[MACE-MPA-0 (machine-learned potential)] Ag₂CdGeSeTe₃ (No. 8): formation energy per atom = -0.24 eV atom⁻¹
[rSCAN] TaNbRu₃Co₃ (No. 99): formation energy per atom = -0.07 eV atom⁻¹
[WC] Mn₂CoAl (No. 216), -0.5% [001] uniaxial strain: maximum spin magnetic moment on a single atom = 3.336 μ_B
[GGA-PBEsol] YCuAl (P-62m): mean atomic volume = 18.5 Å³/atom
[GGA-PBEsol] YScPt4Al2 (P-6m2): DOS within ~0.2 eV of EF = 0.539 states/eV per atom, polycrystalline shear modulus in the Voigt-Reuss-Hill approximation = 51.76 GPa, VRH Young's modulus = 139.4 GPa, elastic stiffness coefficient c11 = 227.5 GPa, elastic stiffness coefficient c12 = 138.4 GPa, elastic stiffness coefficient c13 = 106.1 GPa
[HSE] SiC₃O₈ (No. 5) (remark: doubtful: it includes the strain energy of another functional's geometry): mixing enthalpy with respect to P1 SiO₂ and P1 CO₂ = 26.56 meV atom⁻¹
[PET-OMat-S (machine-learned potential)] Ag₃AlGa₂S₆ (No. 157): formation energy per atom = -0.47 eV atom⁻¹
[HSE] WRu₃ (No. 123): DOS within ~0.2 eV of EF = 0.633 states/eV per atom, polycrystalline shear modulus in the Voigt-Reuss-Hill approximation = 180.3 GPa, VRH Young's modulus = 461.3 GPa, ν_VRH = 0.279, isotropic aggregate VP = 6.364 km/s, vt (polycrystal) = 3.523 km/s
[mBEEF] Ti₃Ge (No. 221): DOS within ~0.2 eV of EF = 1.125 states/eV per atom, average Fermi velocity = 2.545 10⁵ m/s
[AM05] Ca₃MgC₈ (No. 71) (remark: doubtful: it includes the strain energy of another functional's geometry): formation energy per atom = 0.27 eV atom⁻¹
[r²SCAN] LiHSe (Ama2): static k value = 5.1
[GGA-PBEsol] TaRhPdAg (No. 47): vt (polycrystal) = 2.167 km/s, ΘD (elastic) = 293.2 K